Calculated properties

compound & space group & case & method & remark & result \\
\hline
AgSbTe & Pnma, #62 & - & PBEsol+D3(BJ) & doubtful: it includes the strain energy of another functional's geometry & formation enthalpy 0.15 eV per atom \\
InSH & Pm, #6 & +1% uniaxial strain along [001] & HSE06+D3 & - & calculated band gap 2.54 eV \\
TaSe2 & P2_1/c, #14 & - & MS0 & - & formation enthalpy -0.56 eV per atom \\
Al6PSb5 & Pmmm, #47 & at 4.5 GPa & BEEF-vdW & - & density of states within about 0.4 eV of the Fermi energy 0.470 states/eV per atom \\